compound  symmetry  system  theory  remark  lowest optical phonon frequency at Γ (imaginary shown as negative) [cm^-1]
wolframite nickel(II) tungstate  -  ε_biax = +1.5% in the (010) plane, all other strains zero  DFT-PBEsol  not the ground state  91.96
KCd2InSe4  I-42m  -  DFT-r2SCAN  -  40.81
BaSr₂Cd  I4/mmm, no. 139  cell parameters taken from BaSr₂Zn  DFT-PBEsol  -  43.44
P₂S₃ (diphosphorus trisulfide)  Pmn2₁, no. 31  -  rVV10  -  57.25